Formula; System; Method; Remark; Result
clean AlN(10-10) surface; "surface Al atom (bonded to 3 N, and to Ru of the adsorbate; 0.2 Å below the adsorbate-free surface's top heavy atom; one of 2 alike) beside adsorbed RuCp2 (with a ligand detached from its metal), coverage 1.08 × 10¹⁴ cm⁻²"; r2SCAN ΔSCF on r2SCAN+rVV10 geometries; "its lab check passed, but had no case like this; partly dissociated, with a bond stretched by over 18%"; "aluminum 2p3/2 core-electron binding energy shift (ΔCEBE) from the same level in the substrate 0.74 eV; Al 2p3/2 XPS shift due to initial-state effects, measured from the substrate's own peak 0.81 eV; Al 2p3/2 final-state shift vs. the substrate line -0.07 eV"
amorphous Al2O3 with 7.2 F atoms/nm²; "surface Al atom (bonded to 2 F and 2 O, and to F of the adsorbate; 1.0 Å below the adsorbate-free surface's top heavy atom) beside reacted F2 (split into 2 × F (on Al)), coverage 0.90 × 10¹⁴ cm⁻²"; PBEsol ΔSCF on r2SCAN+rVV10 geometries; "its lab check passed, but had no case like this; one small patch, and a learned potential made the glass; the surface is metastable, as it has a lower form; other products may be lower"; aluminum 2p3/2 core-electron binding energy shift (ΔCEBE) from the same level in the substrate 0.29 eV